We ran PBEsol on a neutral W vacancy (next to 4 Ga and 6 Si) in W2GaSi3 in P4mm (24-atom cell) and found that its near-Fermi-level density of states (DOS, window half-width ≈ 0.4 eV) is 0.399 states/eV per atom. When In5Ga3As8 in R3 is calculated with r2SCAN, the cell parameter a is 10.33 Å and the c is 12.55 Å. When GeSb₂Te₄ (10-11) in R-3m (thickness t = 3.7 Å) is calculated with LDA (remark: doubtful: it includes the strain energy of another functional's geometry), the surface energy per unit area is 0.5 J/m2. When Mo_{W} (site 3 of 3) in W₅Al₂C₃ in R-3m (site fraction 1/20) is calculated with r2SCAN, the mean distance between the dopant and its 3 nearest neighbours is 2.135 Å.